[r²SCAN+rVV10] B₂CS [I4̄2d], (110)-oriented surface, 8.8 Å slab: surface energy = 1.9 J/m2
[HISS] Al₅PtRh₄ [P4/mmm], (110)-oriented surface, 6.2 Å slab (remark: doubtful: it includes the strain energy of another functional's geometry): surface energy = 2.0 J/m2
[DFT-r2SCAN] WC-type ZrSe [P6̄m2], (112̄0)-oriented surface, 10.6 Å slab: surface energy = 1.5 J/m2
[vdW-DF3-opt2] PdGaO2 [R-3m], (11-20) surface, 4.4 Å film (remark: doubtful: it includes the strain energy of another functional's geometry): surface energy = 1.5 J/m2
[DFT-PBEsol] ZrAsS [Immm], (100) surface, 8.9 Å film: surface energy = 1.3 J/m2
[MACE-MPA-0 (machine-learned potential)] V₂Ti₂ZrN₅ [I4/mmm], (001)-oriented surface, 10.6 Å slab: surface energy = 1.0 J/m2
[HISS] CaSrNI [R3̄m], (112̄0)-oriented surface, 3.9 Å slab (remark: doubtful: it includes the strain energy of another functional's geometry): surface energy = 0.4 J/m2
[DFT-PBEsol] Pd₂Cr₃ [I4/mmm], (110)-oriented surface, 3.9 Å slab: surface energy = 2.3 J/m2